We ran HSE06 on PbLi2O2 (I4/mmm, No. 139) and found that its computed least direct gap is 2.74 eV and its computed band gap with spin-orbit coupling is 2.52 eV. When TaHfC2 (P4/mmm, No. 123) is calculated with r2SCAN, the density is 13.58 g/cm³, the energy above competing phases is 28 meV/atom, the cohesive energy is 8.30 eV/atom and the states at Fermi level is 0.26 per eV per atom. In experiments on Ta0.5Hf0.5C (alloy, rock salt, Fm-3m), the density is 13.6 g/cm³ (X-ray diffraction). When the (111) surface of W2AlB2 (Cmmm) is calculated with r2SCAN, the work function is 4.65 eV. We ran r2SCAN on the neutral V_Sb defect in RuSc6Sb2 (P-62m, No. 189) and found that its change of the net moment by a vacancy is -1.82 μB. We ran r²SCAN+rVV10 on Ir6Ba5B6 (I4/mmm, No. 139) and found that its density is 8.30 g/cm³, its cohesive energy is 6.06 eV/atom and its states at Fermi level is 0.392 per eV per atom. We ran r²SCAN+rVV10 on the BiPdLi(10-10) surface (P63/mmc, No. 194) and found that its work function is 2.95 eV. We ran r²SCAN+rVV10 on Sb4TeSe5 (P21/c, No. 14) (elements: metals) and found that its energy of the cheapest swap of two unlike atoms is 1.41 eV. We ran a hydrogen-like model (on r²SCAN+rVV10's band mass) on the V_N defect in AlInCdGeN4 (Pc, No. 7) (remark: a hydrogen-like estimate) and found that its defect's donor level by DD-RSH-CAM, below the conduction-band bottom is 0.02 eV. We ran r2SCAN on PaDyO4 (I41/amd, No. 141) and found that its density is 9.87 g/cm³ and its energy above competing phases is -168 meV/atom. When GaFe (Pnma, No. 62) is calculated with r2SCAN, the bulk modulus is 123 GPa. We ran r2SCAN on the Sc2GeO5(1 0 0) surface (P-1, No. 2) and found that its surface energy is 1.12 J/m2. We ran r²SCAN+rVV10 on Be5Sb2Te4 (I41/amd, No. 141) and found that its net magnetic moment is 0.00 μB/atom. We ran r²SCAN+rVV10 on Ag3NaGe4Si3S12 (R3c, No. 161) and found that its energy above competing phases is 17 meV/atom. We ran r²SCAN with spin-orbit coupling on Sc24GeTe11S24 (Pmmm, No. 47) and found that its spin splitting at the valence edge in r2SCAN is 0.000 meV, its linear coefficient of the valence edge's spin splitting in r2SCAN is 0.00 eV Å, its share of Rashba's pattern in the valence edge's spins in r2SCAN is 0.00 %, its spin splitting at the conduction edge in r2SCAN is 0.000 meV and its linear coefficient of the conduction edge's spin splitting in r2SCAN is 0.00 eV Å. When NiFe2Tb2Si5 (Ibam, No. 72) is calculated with r2SCAN, the formation energy is -0.62 eV/atom. When GdHf16TaC9N36 (P3, No. 143) is calculated with r2SCAN (remark: the magnetic order is undecided), the net magnetic moment is 0.11 μB/atom.